outward diffusion of S at the Al(111) surface, 2.0 S atoms/nm², from its most stable site up to 2.15 Å deep to that on the surface
functional: r2SCAN+rVV10 + harmonic transition-state theory on rescaled rev-vdW-DF2 geometries and vibrations
remark: not checked against measurements; a host atom moved far off its site
log₁₀ rate constant (s⁻¹) at 200 °C: 12.1
log₁₀ rate constant (s⁻¹) at 300 °C: 12.3
log₁₀ rate constant (s⁻¹) at 400 °C: 12.4

aqueous-phase reaction GeH(GeH3)(SiH3)-GeH3 + OH⁻ (Ge–Ge cleavage, SiGe cluster model), 3 further explicit waters, etchant at 1 mol/L, direct path with no adduct
functional: ωB97M-V/C-PCM//B3LYP-D4
remark: this method missed its lab check; the change with temperature is unreliable; ωB97M-V's barriers for Ge and SiGe are far above those from measured etch rates
per-bond log10 TST rate (rate in s⁻¹) for 1 M etchant at T = 80 °C: -4.4

surface reaction C2H4_ads → CH2CH_ads + H_ads on CoAl(110), Al/Co termination
functional: harmonic transition-state theory on RPBE//rev-vdW-DF2
base-10 logarithm of the forward reaction rate constant in s⁻¹ at 200 °C: 10.6
base-10 logarithm of the forward reaction rate constant in s⁻¹ at 300 °C: 11.1
base-10 logarithm of the forward reaction rate constant in s⁻¹ at 400 °C: 11.4
300 °C reverse rate constant per site at unit coverages, log10(k/s⁻¹): 8.3
log10 of the reactive sticking coefficient at 300 °C: -0.9

am-In2O3, O atom (bonded to 3 In; to 4 In without the defect; 1.82 Å from the defect) at interstitial H (charge -1; as a hydroxyl; nearest metals In at 2.6 Å, In at 2.7 Å, In at 2.8 Å, In at 2.9 Å and In at 3.0 Å)
functional: r2SCAN
remark: such values missed their lab check; a learned potential made the glass; metals trap two of the electrons, and in HSE06 such forms are almost never as stable as charge +1; includes a lasting rearrangement of the glass
NQCC C_Q for ¹⁷O: -2.53 MHz
asymmetry parameter η of the electric field gradient tensor: 0.74